Task: estimate the r2SCAN meta-GGA result for the (001) surface of BeSe (P42/mnm) (ending in BeSe over BeSe).
Answer: outward relaxation of surface Be atoms relative to the slab center -0.39 Å and outward relaxation of surface Se atoms relative to the slab center 0.10 Å

Task: estimate the r2SCAN meta-GGA result for the (10-10) surface plane of La3Pd2ZnIn3 (P-62m) (a half-occupied layer of LaZnIn termination above In).
Answer: outward relaxation of surface In atoms relative to the slab center 0.02 Å, outward relaxation of surface Zn atoms relative to the slab center -0.26 Å and outward relaxation of surface La atoms relative to the slab center -0.18 Å

Q: What does r²SCAN+U give for the (001) surface plane of Sr4Mn3O10 (Cmce) (a half-occupied layer of O termination above SrMnO2)?
A: The outward relaxation of surface O atoms relative to the slab center is -0.30 Å.

Q: What does r2SCAN meta-GGA give for the (100) surface plane of CoSbS (P213) (SbS termination above Co)?
A: The outward relaxation of surface S atoms relative to the slab center is -0.17 Å and the outward relaxation of surface Sb atoms relative to the slab center is 0.02 Å.

Task: estimate the r2SCAN meta-GGA result for the (001) surface plane of AgRuO4 (I41/a) (2 O termination above AgRu, pattern: 2 of 2 that end so).
Answer: outward relaxation of surface O atoms relative to the slab center 0.08 Å

Q: What does r2SCAN meta-GGA give for the (100) surface plane of ZrCrSi (Pnma) (Zr termination above Cr)?
A: The outward relaxation of surface Zr atoms relative to the slab center is -0.27 Å.

Q: What does r2SCAN meta-GGA give for the (10-11) surface plane of NiCu (R-3m) (Cu termination above Ni)?
A: The outward relaxation of surface Cu atoms relative to the slab center is -0.06 Å.

Task: estimate the r2SCAN meta-GGA result for the (101) surface plane of CaMoO4 (I41/amd) (O termination above Mo, O and 2 O).
Answer: outward relaxation of surface O atoms relative to the slab center -0.08 Å